interstitial F atom beneath the ZrSi₂(021) surface with Si termination, with c < a < b, 1.6 fluorine atoms per square nanometre, lowest-energy site up to 2.58 Å beneath the surface by RPBE on rescaled rev-vdW-DF2 geometries (remark: the same calculation in rev-vdW-DF2 missed its lab check on pure metals) => absorption energy (F taken from gaseous HF minus ½ H2, negative if exothermic) 1.48 eV, energy relative to F on the surface 2.63 eV
interstitial P in the Ir(100) subsurface, 1.7 P nm⁻², minimum-energy subsurface site no deeper than 2.15 Å by r2SCAN+rVV10 on rescaled rev-vdW-DF2 geometries (remark: the same calculation in rev-vdW-DF2 missed its lab check on pure metals; the real surface reconstructs, unlike this one; a host atom moved far off its site) => absorption energy (P taken from gaseous PH3 minus 3/2 H2, negative if exothermic) -0.11 eV
subsurface interstitial H under the Ru(0001) surface, 1.7 H atoms/nm², most stable site 2.15 to 4.3 Å deep by RPBE on rescaled rev-vdW-DF2 geometries => absorption energy (H taken from gaseous ½ H2, negative if exothermic) 0.49 eV
H incorporated interstitially just under the mixed Si–Ti termination of Ti₅Si₃(0001), 2.1 H/nm², most stable site at a depth of 2.15–4.3 Å by r2SCAN+rVV10 on rescaled rev-vdW-DF2 geometries (remark: the same calculation in rev-vdW-DF2 missed its lab check on pure metals; the slab may have a lower magnetic state) => absorption energy (H taken from gaseous ½ H2, negative if exothermic) -0.64 eV, energy relative to H on the surface 0.82 eV